| Crystal | Symmetry | Functional | Result |
|---|---|---|---|
| Hf₃Pd₂Zn₃ | P6̄2m, hexagonal | r2SCAN | quadrupole coupling size (Pd) 125 MHz; highest NQR line (Pd) 37.6 MHz; field gradient Vzz (Zn) -4.02 ×10²¹ V/m²; field gradient's asymmetry (Zn) 0.74; quadrupole coupling size (Zn) 11.9 MHz; highest NQR line (Zn) 3.27 MHz |
| Y₅Si₂Se₂ | Cmce, orthorhombic | r2SCAN | plasma frequency 2.11 eV; rms Fermi velocity 2.54 ×10⁵ m/s; resistivity times mean free path 30.4 ×10⁻¹⁶ Ω m²; lowest plasma frequency 1.83 eV; highest plasma frequency 2.35 eV; resistivity times mean free path along best axis 25.2 ×10⁻¹⁶ Ω m² |
| Dy2Cu2In | P4/mbm | r2SCAN | volume 20.7 Å³ per atom |
| CaLaRu₂Si₂ | P4mm, tetragonal | r2SCAN | unscreened plasma energy of free electrons 2.84 eV; lowest plasmon 15.35 eV; sunlight absorbed by an opaque piece 52 %; daylight through a 10 nm film 27 %; width of hyperbolic range 0.00 eV; mean interband ε2 from 800 to 2500 nm 18 |
| Ba₂Au₃Zn₄Bi | P4̄m2, tetragonal | r2SCAN | energy of formation -0.50 eV per atom |
| YP₂O₇ | Pa3̄, cubic | r2SCAN | magnetisation 0.068 T; spin polarisation at Fermi level -100 % |
| Fr₂RbSiF₇ | Cmmm, orthorhombic | r2SCAN | volume 19.1 Å³ per atom |
| SnNbCl₆ | C2/m, monoclinic | HSE06 | theoretical band gap 1.05 eV |